Task: estimate the G0W0@ωB97X-D3(BJ)//ωB97X-D3(BJ) result for gaseous LaCl2(OEt) (name: dichloro(ethoxo)lanthanum) (remark: not checked against measurements).
Answer: negative of the energy of occupied level 13 relative to vacuum, counted from the highest, degenerate levels grouped 23.3 eV, negative of the energy of occupied level 14 relative to vacuum, counted from the highest, degenerate levels grouped 23.6 eV, negative of the energy of occupied level 15 relative to vacuum, counted from the highest, degenerate levels grouped 26.4 eV, negative of the energy of occupied level 16 relative to vacuum, counted from the highest, degenerate levels grouped 26.7 eV, negative of the energy of occupied level 17 relative to vacuum, counted from the highest, degenerate levels grouped 26.9 eV and negative of the energy of occupied level 18 relative to vacuum, counted from the highest, degenerate levels grouped 30.5 eV

Q: What does G0W0@ωB97X-D3(BJ)//ωB97X-D3(BJ) give for gaseous AlMe(tBu) (name: (tert-butyl)(methyl)aluminium) (remark: not checked against measurements)?
A: The negative of the energy of occupied level 13 relative to vacuum, counted from the highest, degenerate levels grouped is 22.0 eV, the negative of the energy of occupied level 14 relative to vacuum, counted from the highest, degenerate levels grouped is 22.2 eV and the negative of the energy of occupied level 15 relative to vacuum, counted from the highest, degenerate levels grouped is 25.0 eV.

Task: estimate the G0W0@ωB97X-D3(BJ)//ωB97X-D3(BJ) result for gaseous P(OEt)3 (name: triethoxyphosphine).
Answer: negative of the energy of occupied level 13 relative to vacuum, counted from the highest, degenerate levels grouped 14.8 eV, negative of the energy of occupied level 14 relative to vacuum, counted from the highest, degenerate levels grouped 15.0 eV, negative of the energy of occupied level 15 relative to vacuum, counted from the highest, degenerate levels grouped 15.9 eV, negative of the energy of occupied level 16 relative to vacuum, counted from the highest, degenerate levels grouped 16.3 eV, negative of the energy of occupied level 17 relative to vacuum, counted from the highest, degenerate levels grouped 17.1 eV and negative of the energy of occupied level 18 relative to vacuum, counted from the highest, degenerate levels grouped 18.9 eV

Task: estimate the G0W0@ωB97X-D3(BJ)//ωB97X-D3(BJ) result for gaseous RhOF (name: fluorooxorhodium) (remark: not checked against measurements).
Answer: negative of the energy of occupied level 13 relative to vacuum, counted from the highest, degenerate levels grouped 30.2 eV and negative of the energy of occupied level 14 relative to vacuum, counted from the highest, degenerate levels grouped 34.3 eV

Task: estimate the G0W0@ωB97X-D3(BJ)//ωB97X-D3(BJ) result for gaseous HfCl3(OtBu) (name: (tert-butoxo)trichlorohafnium) (remark: not checked against measurements).
Answer: negative of the energy of occupied level 13 relative to vacuum, counted from the highest, degenerate levels grouped 19.2 eV, negative of the energy of occupied level 14 relative to vacuum, counted from the highest, degenerate levels grouped 23.0 eV, negative of the energy of occupied level 15 relative to vacuum, counted from the highest, degenerate levels grouped 24.4 eV, negative of the energy of occupied level 16 relative to vacuum, counted from the highest, degenerate levels grouped 24.8 eV, negative of the energy of occupied level 17 relative to vacuum, counted from the highest, degenerate levels grouped 25.2 eV and negative of the energy of occupied level 18 relative to vacuum, counted from the highest, degenerate levels grouped 30.8 eV

Q: What does G0W0@ωB97X-D3(BJ)//ωB97X-D3(BJ) give for gaseous CClBr2 (name: dibromochloromethyl radical) (remark: not checked against measurements)?
A: The negative of the energy of occupied level 13 relative to vacuum, counted from the highest, degenerate levels grouped is 19.8 eV, the negative of the energy of occupied level 14 relative to vacuum, counted from the highest, degenerate levels grouped is 25.1 eV, the negative of the energy of occupied level 15 relative to vacuum, counted from the highest, degenerate levels grouped is 25.6 eV and the negative of the energy of occupied level 16 relative to vacuum, counted from the highest, degenerate levels grouped is 28.2 eV.

Q: What does G0W0@ωB97X-D3(BJ)//ωB97X-D3(BJ) give for gaseous In(allyl)2 (name: bis(allyl)indium) (remark: not checked against measurements)?
A: The negative of the energy of occupied level 13 relative to vacuum, counted from the highest, degenerate levels grouped is 15.8 eV, the negative of the energy of occupied level 14 relative to vacuum, counted from the highest, degenerate levels grouped is 18.3 eV, the negative of the energy of occupied level 15 relative to vacuum, counted from the highest, degenerate levels grouped is 21.4 eV, the negative of the energy of occupied level 16 relative to vacuum, counted from the highest, degenerate levels grouped is 23.8 eV, the negative of the energy of occupied level 17 relative to vacuum, counted from the highest, degenerate levels grouped is 23.8 eV and the negative of the energy of occupied level 18 relative to vacuum, counted from the highest, degenerate levels grouped is 24.7 eV.

Q: What does G0W0@ωB97X-D3(BJ)//ωB97X-D3(BJ) give for gaseous Zn(Me-amd) (name: (N,N'-dimethylacetamidinato)zinc) (remark: not checked against measurements)?
A: The negative of the energy of occupied level 13 relative to vacuum, counted from the highest, degenerate levels grouped is 15.5 eV, the negative of the energy of occupied level 14 relative to vacuum, counted from the highest, degenerate levels grouped is 15.6 eV, the negative of the energy of occupied level 15 relative to vacuum, counted from the highest, degenerate levels grouped is 15.9 eV, the negative of the energy of occupied level 16 relative to vacuum, counted from the highest, degenerate levels grouped is 16.1 eV, the negative of the energy of occupied level 17 relative to vacuum, counted from the highest, degenerate levels grouped is 16.2 eV and the negative of the energy of occupied level 18 relative to vacuum, counted from the highest, degenerate levels grouped is 16.5 eV.